With r2SCAN, we obtain for Ce2Li3MnSe6 [C2/m] a net moment of 0.50 μB/atom. Calculations on FeGaNbOs [F-43m] with r2SCAN yield a net moment of 0.00 μB/atom.